Ca5Al2Sb6 in Pbam, No. 55 was studied in r2SCAN + SOC (remark: The undoped crystal's own electrons and holes change the coefficient by 10 μV/K or more up to 10¹⁹ per cm³ at 600 K and up to 10²⁰ at 900 K, and the second set's often at heavier doping and lower temperature too. Those values hang on the gap, and on giving electrons and holes the same relaxation time. r2SCAN usually makes a gap too narrow. HSE06 gives these bands a gap of 0.55 eV), where its intrinsic a-axis conductivity normalised by the relaxation time τ at room temperature equals 0.00090 ×10¹⁸ per Ω m s, its intrinsic a-axis conductivity normalised by the relaxation time τ at 600 K equals 0.050 ×10¹⁸ per Ω m s, its intrinsic a-axis conductivity normalised by the relaxation time τ at 900 K equals 0.25 ×10¹⁸ per Ω m s, its relaxation-time-normalized electrical conductivity of the undoped crystal parallel to the b axis at room temperature equals 0.0059 ×10¹⁸ per Ω m s, its relaxation-time-normalized electrical conductivity of the undoped crystal parallel to the b axis at 600 K equals 0.34 ×10¹⁸ per Ω m s and its relaxation-time-normalized electrical conductivity of the undoped crystal parallel to the b axis at 900 K equals 1.4 ×10¹⁸ per Ω m s. TiNbSbO6 in P-1, No. 2 was studied in r2SCAN meta-GGA (remark: without LO-TO splitting), where its highest phonon wavenumber at q = 0 (without LO–TO splitting) equals 882 cm⁻¹. Within r2SCAN+U and HSE06, Ba3MnSn2O9 in P-3m1, No. 164 is found to have a static dielectric constant of 22. Sr2Ti4O9F2 in C2/m, No. 12 was studied in r2SCAN meta-GGA, where its heat capacity per unit mass at constant volume and 298 K equals 0.601 J/g·K. Within r2SCAN meta-GGA, Cu2HgSiS4 in Pmn21 (remark: signs depend on the cell's orientation) is found to have a purely electronic Pockels coefficient r33 of 1.67 pm/V, a purely electronic Pockels coefficient r51 of -1.28 pm/V, a purely electronic Pockels coefficient r13 of -1.33 pm/V, a purely electronic Pockels coefficient r23 of -0.06 pm/V and a purely electronic Pockels coefficient r42 of -0.05 pm/V. SmZnPO in R-3m was studied in r2SCAN meta-GGA, where its effective LO phonon energy ħω_LO equals 48 meV. Within r2SCAN meta-GGA, post-aragonite barium carbonate (absolute temperature 300 K) is found to have a cubic-to-harmonic force ratio in percent at classical thermal displacements of 13, a percentage contribution of four-phonon processes to the scattering of heat-carrying phonons of 27 and a wave-like tunneling share of κ_L in percent of 17. Within r2SCAN meta-GGA, ThPt2B2C in I4/mmm, No. 139 is found to have a density of states at the Fermi energy including spin-orbit interaction of 0.39 per eV per atom. Within r2SCAN and r2SCAN+rVV10, BaCaAuSb in F-43m, No. 216 (remark: signs depend on the cell's orientation) is found to have an EO coefficient r41 of 2.54 pm/V. Within r2SCAN meta-GGA, Cu2RuO5 in C2/m, No. 12 (remark: has imaginary modes; may be too low, without LO-TO splitting) is found to have a frequency of the highest phonon mode of 835 cm⁻¹. Within r2SCAN meta-GGA, Sr2Pd3Sn4Ge in P-4m2, No. 115 is found to have a calculated energy band gap of 0.0 eV. spinel zinc indate in Fd-3m, No. 227 was studied in r2SCAN meta-GGA, where its vibrational frequency with the highest IR intensity equals 362 cm⁻¹, its absolute infrared intensity of the most intense band equals 3401 km/mol, its sum of IR intensities equals 4153 km/mol and its highest polar LO phonon frequency equals 578 cm⁻¹. Within r2SCAN meta-GGA, LaAl(BO3)2 in R-3 is found to have a heat capacity per unit mass at constant volume and 298 K of 0.542 J/g·K. Negative charge carriers (e⁻) in ZnRh2Se4 in Fd-3m, No. 227 was studied in HSE06 + SOC, where its Seebeck coefficient (1e+18 cm⁻³ doping, 600 K) equals -610 μV/K, its Seebeck coefficient (1e+19 cm⁻³ doping, 600 K) equals -413 μV/K, its Seebeck coefficient (1e+20 cm⁻³ doping, 600 K) equals -227 μV/K and its Seebeck coefficient (1e+21 cm⁻³ doping, 600 K) equals -101 μV/K. La2NiPtO6 in P21/c was studied in r2SCAN+U and HSE06, where its static dielectric constant equals 18. A-site-ordered perovskite SrCu3Ru4O12 was studied in r2SCAN meta-GGA, where its averaged Sr self-IFC equals 132 N/m, its averaged Cu self-IFC equals 250 N/m, its averaged Ru self-IFC equals 398 N/m and its averaged O self-IFC equals 197 N/m. Within r2SCAN + SOC, hole transport in molybdenum trioxide in Cmcm, No. 63 (remark: The undoped crystal's own electrons and holes change the coefficient by 10 μV/K or more up to 10¹⁸ per cm³ at 300 K, up to 10²⁰ at 600 K and up to 10²⁰ at 900 K, and the second set's often at heavier doping and lower temperature too. Those values, of which some even have their sign reversed, hang on the gap, and on giving electrons and holes the same relaxation time. r2SCAN usually makes a gap too narrow. HSE06 gives these bands a gap of 1.10 eV) is found to have a Seebeck coefficient (1e+18 cm⁻³ doping, 300 K) of 565 μV/K, a Seebeck coefficient (1e+19 cm⁻³ doping, 300 K) of 478 μV/K, a Seebeck coefficient (1e+20 cm⁻³ doping, 300 K) of 280 μV/K and a Seebeck coefficient (1e+21 cm⁻³ doping, 300 K) of 90 μV/K. Within r2SCAN meta-GGA, lanthanum metaphosphate in C222_1, No. 20 is found to have an ε_∞ of 2.65, an ionic permittivity of 4.60, an index of refraction of 1.63, an optical birefringence of 0.054, a normal-incidence reflectance below the band gap of 0.057 and an electronic contribution to the polarizability of 15.5 Å³ per formula unit. Measurements on LaP3O9 (amorphous) find a refractive index of 1.6 (at 546.06 nm, melt-quenched glass). Lu3Y13O24 in P1, No. 1 was studied in r2SCAN meta-GGA, where its vibrational frequency with the highest IR intensity equals 360 cm⁻¹, its absolute infrared intensity of the most intense band equals 3256 km/mol, its sum of IR intensities equals 32813 km/mol and its highest polar LO phonon frequency equals 620 cm⁻¹. Within r2SCAN+rVV10, AlIrBr6 in C2, No. 5 is found to have an averaged Al self-IFC of 131 N/m, an averaged Ir self-IFC of 328 N/m and an averaged Br self-IFC of 107 N/m. Within r2SCAN meta-GGA, PrBi2O4I in P4/mmm is found to have a vibrational frequency with the highest IR intensity of 251 cm⁻¹, an absolute infrared intensity of the most intense band of 5506 km/mol, a sum of IR intensities of 8053 km/mol and a highest polar LO phonon frequency of 509 cm⁻¹. AsTeS2 in P1, No. 1 was studied in r2SCAN+rVV10, where its mean atomic volume equals 29 A^3/atom. Within r2SCAN + SOC, BaAg2GeSeS3 in Cm, No. 8 (remark: The undoped crystal's own electrons and holes change the coefficient by 10 μV/K or more up to 10¹⁸ per cm³ at 900 K, and the second set's often at heavier doping and lower temperature too. Those values hang on the gap, and on giving electrons and holes the same relaxation time. r2SCAN usually makes a gap too narrow. HSE06 gives these bands a gap of 1.44 eV) is found to have a thermopower S (undoped, best-conducting direction, 600 K) of -301 μV/K, a thermopower S (undoped, best-conducting direction, 900 K) of -214 μV/K, a zero-doping Seebeck coefficient at 600 K in the second most conductive principal direction of -314 μV/K, a zero-doping Seebeck coefficient at 900 K in the second most conductive principal direction of -225 μV/K, an intrinsic thermopower along the third most conductive direction at 600 K of -368 μV/K and an intrinsic thermopower along the third most conductive direction at 900 K of -260 μV/K. CaFe2O4-type strontium indate (absolute temperature 600 K) was studied in r2SCAN meta-GGA, where its a-axis lattice thermal conductivity equals 2.9 W/m·K, its κ_L,b equals 5.0 W/m·K and its lattice thermal conductivity along [001] equals 2.8 W/m·K. Within r2SCAN+U+rVV10, saltonseaite (K3NaMnCl6) in R-3c is found to have a square root of the c-axis mean-square displacement (MSD) of K at 298 K of 0.152 Å, an rms vibrational amplitude of potassium in a direction perpendicular to c at 298 K of 0.145 Å, a square root of the c-axis mean-square displacement (MSD) of Na at 298 K of 0.122 Å, an rms vibrational amplitude of sodium in a direction perpendicular to c at 298 K of 0.168 Å, a square root of the c-axis mean-square displacement (MSD) of Mn at 298 K of 0.111 Å and an rms vibrational amplitude of manganese in a direction perpendicular to c at 298 K of 0.121 Å. Negative charge carriers (e⁻) in rocksalt barium selenide in Fm-3m, No. 225 was studied in HSE06 + SOC, where its Seebeck coefficient (1e+18 cm⁻³ doping, 300 K) equals -493 μV/K, its Seebeck coefficient (1e+19 cm⁻³ doping, 300 K) equals -298 μV/K, its Seebeck coefficient (1e+20 cm⁻³ doping, 300 K) equals -123 μV/K and its Seebeck coefficient (1e+21 cm⁻³ doping, 300 K) equals -31 μV/K. Within HSE06 + SOC, electrons in GaNbF6 in R-3 (remark: The electrons are so heavy that they may hop rather than move in bands, which the calculation assumes) is found to have a maximum power factor divided by relaxation time at room temperature of 12 ×10¹⁰ W/(m K² s), a maximum power factor divided by relaxation time at 600 K of 11 ×10¹⁰ W/(m K² s) and a maximum power factor divided by relaxation time at 900 K of 8.4 ×10¹⁰ W/(m K² s). Within HSE06 + SOC, hole transport in Cu2MgSiSe2S2 in Fmm2, No. 42 is found to have a Seebeck coefficient (1e+18 cm⁻³ doping, 900 K) of 762 μV/K, a Seebeck coefficient (1e+19 cm⁻³ doping, 900 K) of 564 μV/K, a Seebeck coefficient (1e+20 cm⁻³ doping, 900 K) of 370 μV/K and a Seebeck coefficient (1e+21 cm⁻³ doping, 900 K) of 196 μV/K. Negative charge carriers (e⁻) in delafossite AgScO2 was studied in HSE06 + SOC, where its Seebeck coefficient (1e+18 cm⁻³ doping, 300 K) equals -461 μV/K, its Seebeck coefficient (1e+19 cm⁻³ doping, 300 K) equals -266 μV/K, its Seebeck coefficient (1e+20 cm⁻³ doping, 300 K) equals -102 μV/K and its Seebeck coefficient (1e+21 cm⁻³ doping, 300 K) equals -32 μV/K. Zr3O3N2 in Cmc21 (at 300 K) was studied in r2SCAN meta-GGA, where its cubic-to-harmonic force ratio in percent at classical thermal displacements equals 13, its percentage contribution of four-phonon processes to the scattering of heat-carrying phonons equals 7 and its wave-like tunneling share of κ_L in percent equals 4. Ca6N2Se3 in R-3c was studied in r2SCAN meta-GGA, where its vibrational frequency with the highest IR intensity equals 339 cm⁻¹, its absolute infrared intensity of the most intense band equals 2447 km/mol, its sum of IR intensities equals 7712 km/mol and its highest polar LO phonon frequency equals 555 cm⁻¹. Hole transport in La4TiO4Se4 in C2/m, No. 12 was studied in HSE06 + SOC, where its maximum power factor divided by relaxation time at room temperature equals 14 ×10¹⁰ W/(m K² s), its maximum power factor divided by relaxation time at 600 K equals 21 ×10¹⁰ W/(m K² s) and its maximum power factor divided by relaxation time at 900 K equals 24 ×10¹⁰ W/(m K² s).